Task: estimate the r²SCAN+rVV10 result for Li2Ca3 in R-3m.
Answer: cell volume per atom 34.3 Å3/atom

Q: What does HSE06+D3 give for SnP2S6 in No. 149?
A: The cell volume per atom is 21.8 Å3/atom.

Task: estimate the r²SCAN+rVV10 result for Ag5Fe3Ga2S10 in No. 6.
Answer: cell volume per atom 20.8 Å3/atom

Task: estimate the r²SCAN result for ScMnGa5 in No. 123.
Answer: cell volume per atom 16.8 Å3/atom